DFT results

With DFT (PBE), we obtain for a P-for-Sn substitution (P_{Sn}) in trigonal SrGaSnH in P3m1, #156 (1 in 9) (remark: doubtful) a net spin moment of the cell of 0.195 μB and a largest spin moment on one atom of 0.007 μB.